DFT results

r2SCAN predicts that N on O's site next to Ta on Hf's site in monoclinic HfO2 (P21/c) (on the O site with 4 Hf neighbours at a mean 2.20 Å, net spin 1 μB at charge +1 and 0 μB at charge 0, in a metastable form at charge +1) (remark: one charge is never the lowest (negative U); from an extrapolated curve; such barriers missed their lab check, and real ones can be far lower) has a Marcus capture barrier (electron capture at charge +1) of 2.09 eV.
HISS predicts that the $\mathrm{P_{C}}$-$\mathrm{H_{i}}$ complex in 4H-SiC (at the h site of C, total magnetic moment 0 μ_B for q = +2 and 1 μ_B for q = +1, metastable configuration for q = +2) (remark: one charge is never the lowest (negative U); the pair isn't bound at some charges; the carrier changes its orbital on the way; one vibration describes it poorly; from an extrapolated curve; such barriers missed their lab check, and real ones can be far lower) has a Marcus capture barrier (electron capture at charge +2) of 0.12 eV and a Marcus capture barrier (hole capture at charge +1) of 0.04 eV.
DD-r2SCAN gives $\mathrm{B_{i}}$ in low quartz (SiO$_{2}$) (net magnetization 0 μB (q = +1), 1 μB (q = 0), metastable geometry for q = +1) (remark: one charge is never the lowest (negative U); such barriers missed their lab check, and real ones can be far lower) a Marcus capture barrier (electron capture at charge +1) of 1.01 eV.